With DFT (LDA), we obtain for the Ni_{Cu} defect in CuPSe (Pnma, orthorhombic) (substitution level 1/8) a mean density of states in a window of roughly ±0.4 eV centred on EF of 0.285 states/eV per atom. With rMS-RPBEl, we obtain for paramontroseite VO2 (Pnma) a mean density of states in a window of roughly ±0.4 eV centred on EF of 0.398 states/eV per atom, a spin polarisation near the Fermi level of 99.90 % and a maximum site-projected spin moment of 1.101 μB. With DFT-r2SCAN, we obtain for the neutral Al_{In} defect in AlInLa (P6̄m2, hexagonal) (supercell size: 36 atoms) a mean density of states in a window of roughly ±0.4 eV centred on EF of 0.493 states/eV per atom. With r2SCAN-L, we obtain for Na substituting for Sr (8-fold site) in Sr3Mg4La (P4/mmm) (1 in 12) a mean density of states in a window of roughly ±0.4 eV centred on EF of 0.952 states/eV per atom.